We ran LDA on AgBa2P (space group R3m) and found that its mean atomic volume is 34.7 Å³/atom. We ran r²SCAN on InBSb2 (space group P-4m2) (+0.8% uniaxial strain along [001]) and found that its mean atomic volume is 26.0 Å³/atom. When In2Ag3La (space group Cmmm) is calculated with PBEsol, the mean atomic volume is 21.9 Å³/atom. When ZnAuTiMg (space group F-43m) is calculated with PBEsol, the mean atomic volume is 16.2 Å³/atom. We ran PBEsol on Rh4As4Te3S (space group Cm) (on the lattice of Rh4As4Se3S) (remark: without LO-TO splitting) and found that its maximum zone-center phonon frequency (no LO-TO splitting) is 366 1/cm. When COS (space group R3m) is calculated with PET-OMat-S+D3(BJ) (machine-learned potential), the lowest zone-center optical phonon frequency (negative if imaginary) is 111.4 1/cm. We ran PET-OMat-S (machine-learned potential) on Sn2NiSrSi (space group I4mm) and found that its mean atomic volume is 22.4 Å³/atom. When RuIrW2 (space group I4/mmm) (on the lattice of W2IrCo) is calculated with r²SCAN, the lowest zone-center optical phonon frequency (negative if imaginary) is 149.5 1/cm. We ran LDA on RuCrNbTa (space group P4mm) and found that its electronic density of states near the Fermi level (within about 0.2 eV) is 0.454 states/eV per atom and its average v_F is 3.566 10⁵ m/s. We ran PET-OMat-S (machine-learned potential) on PbGe3Se2Te2 (space group Cm) (remark: without LO-TO splitting) and found that its maximum zone-center phonon frequency (no LO-TO splitting) is 175 1/cm. When Al2GaInN4 (space group I-4) (+1.5% biaxial strain in the (001) plane) is calculated with MS0, the E(ε) − E(0) is 3.793 meV per atom and the average in-plane stress (tensile positive) is 3.451 GPa. We ran PET-OMat-S (machine-learned potential) on VIrSi (space group F-43m) and found that its bulk elastic modulus is 176 GPa.